formula & symmetry & case & functional & remark & result \\
\hline
ZrAgAl & No. 187 & (11-20) facet, film thickness 4.5 Å & DFT-PBEsol & - & density of states within about 0.2 eV of the Fermi level 1.400 states/eV per atom \\
In7As5Sb2 & No. 71 & neutral As self-interstitial, supercell size: 28 atoms & DFT-r2SCAN & - & largest shift of a host atom 2.355 Å \\
MoGaO3 & No. 15 & (010) facet, film thickness 9.1 Å & r2SCAN+rVV10 & not the ground state; doubtful: the run may have ended in a false, metastable or unconverged electronic or spin state & ionization potential 5.00 eV \\
A15 Ta3Au & - & substitutional Hf impurity at the Au site, 1/8 substitution & DFT-PBEsol & - & density of states within about 0.4 eV of the Fermi level 1.033 states/eV per atom \\
CsYbS2 & No. 194 & - & DFT-PBEsol & - & density of states within about 0.4 eV of the Fermi level 3.128 states/eV per atom \\
La2Cd3Ga2 & C2/m & - & HSE12 & - & volume 24.8 Å³/atom \\
CrGaB2O6 & No. 148 & - & PBEsol+DMFT & - & largest lasting moment of a d shell in the paramagnet 2.972 μB; largest instantaneous moment of a d shell 3.100 μB \\
Sc4InGaN2 & No. 187 & (11-20) facet, film thickness 8.0 Å & DFT-HSE06 & - & work function 2.92 eV \\
CrCoP & No. 62 & (010) facet, film thickness 5.2 Å & PET-OMat-S (machine-learned potential) & - & surface energy 2.30 J/m2 \\
Al2SSe2 & No. 44 & - & rMS-RPBEl & - & electron effective mass 0.39 m_e \\
Nb4CrSi3 & - & (101)-oriented film, ~9 Å thick, outermost Nb replaced by Hf & DFT-r2SCAN & - & work function 3.80 eV \\
ZnGaSnSb3 & No. 44 & - & DFT-HSE06 & doubtful: it includes the strain energy of another functional's geometry & formation energy -0.13 eV/atom \\
TaW2MoP4 & P3m1 & - & DFT-r2SCAN & - & lattice constant a 3.253 Å; lattice constant c 12.88 Å \\
Ca3Sb2S4Te2 & No. 12 & neutral missing Ca atom (site 1 of 2), 33-atom simulation cell, with respect to the elemental phases & HSE06+D3(BJ) & doubtful: it includes the strain energy of another functional's geometry & formation energy 7.58 eV \\
ThZn4 & No. 139 & (100) facet, film thickness 8.4 Å & r2SCAN+SOC & - & density of states within about 0.2 eV of the Fermi level 0.759 states/eV per atom \\
In3AlN2As2 & No. 8 & substitutional Sn impurity at the In site (next to 1 N), 1/12 substitution & DFT-HSE06 & - & density of states within about 0.4 eV of the Fermi level 0.070 states/eV per atom \\